PET-OMat-S (machine-learned potential) run on Zr5Al2C3 (R-3m) finished: bulk modulus K = 130 GPa
PBE0 run on LiFeTiO4 (C2) finished: maximum site-projected spin moment = 4.133 μB
MACE-MPA-0 (machine-learned potential) run on ordered Hg0.5Zn0.5S0.5Se0.5 (P3m1, trigonal) finished: formation energy = -0.41 eV per atom
DFT (PBE) run on BaTiO3 (C2221, orthorhombic), +0.5% axial strain in the [001] direction finished: first-shell O bond distance (max.) = 2.006 Å, ⟨ε⊥⟩ = -0.081 %
DFT (PBE) run on InScO3 (C2/m, monoclinic), ε_biax = +3% in the (010) plane finished: mean in-plane stress σ∥ (positive = tensile) = 7.689 GPa
DFT (PBE) run on TiHI (P63/mmc, hexagonal) finished: total magnetic moment per atom = 0.67 μB/atom
r2SCAN meta-GGA run on ScBiMn2O6 (R3) (remark: doubtful: so small a gap may close between the k-points) finished: calculated band gap = 0.06 eV
DFT (PBE) run on Pt3PdSi4 (Pm, monoclinic) finished: cell volume per atom = 15.4 Å³ per atom
PW91 run on wurtzite Si0.5Ge0.5 finished: lowest Γ-point phonon frequency excluding acoustic modes (imaginary reported as negative) = 70.24 cm⁻¹
AM05 run on ZrN (P63/mmc, hexagonal), -0.5% axial strain in the [0001] direction finished: calculated band gap = 0.00 eV; vs expt.: unstrained ZrN (phase not stated): band gap 0 eV (metallic, no gap)
PET-OMat-S (machine-learned potential) run on ordered NiGe0.25Si0.75 (R3, rhombohedral) finished: cell volume per atom = 11.9 Å³ per atom
DFT (PBE) run on ordered Mg0.5Zn0.5WO4 (P2, monoclinic), ε_biax = +3% in the (001) plane finished: cell volume per atom = 11.8 Å³ per atom
PET-OMat-S (machine-learned potential) run on Ti3HfCN3 (R3m, rhombohedral), ε_biax = +2% in the (0001) plane finished: cell volume per atom = 10.6 Å³ per atom
PET-OMAD-S (machine-learned potential) run on ScAl4GaN6 (P3m1, trigonal) finished: cell volume per atom = 11.2 Å³ per atom
DFT (PBE) run on ordered GeS0.5Se1.5, 2D form finished: WF = 5.64 eV
DFT (PBE) run on Pt2Al3 (P-3m1, trigonal), pressurized to 4 GPa finished: density of states within about 0.2 eV of the Fermi energy = 0.170 states/eV per atom
r2SCAN meta-GGA run on InGaAlSb3 (Cm), Cm order with 57% unlike pairs finished: CBM effective mass = 0.05 mₑ
PET-OMAD-S (machine-learned potential) run on Mg4TlSb (R-3m, rhombohedral) finished: cell volume per atom = 25.7 Å³ per atom
r2SCAN meta-GGA run on Hg6S5Se (P3m1), on the lattice of Cd6S5Se finished: nearest-neighbor distance averaged over all atoms = 2.553 Å, mean Hg-site bond distance (CN = 4) = 2.565 Å
AM05+U run on YCuOS (Pmm2, orthorhombic) finished: cell volume per atom = 16.7 Å³ per atom
DFT-LDA run on VNiSi (F-43m, cubic), ε_biax = +3% in the (111) plane finished: total magnetic moment per atom = 0.31 μB/atom
DFT (PBE) run on In4GaSb5 (R3m), at 3 GPa finished: lattice parameter a = 4.531 Å, length of lattice vector c = 55.57 Å, calculated density = 5.737 g/cm^3, nearest-neighbor distance averaged over all atoms = 2.756 Å, min. Sb–1NN distance = 2.646 Å, first-shell Sb bond distance (max.) = 2.811 Å
HSE06@PBE run on Ba3Sn2As4 (P21/c, monoclinic), +3.6% axial strain in the [001] direction finished: calculated lowest direct band-gap energy E_dir = 1.317 eV
PET-OMAD-S (machine-learned potential) run on Hf5Zr2C7 (C2/m, monoclinic), ε_biax = -2% in the (100) plane finished: strain-induced change in total energy = 14.30 meV/atom, mean in-plane stress σ∥ (positive = tensile) = -9.718 GPa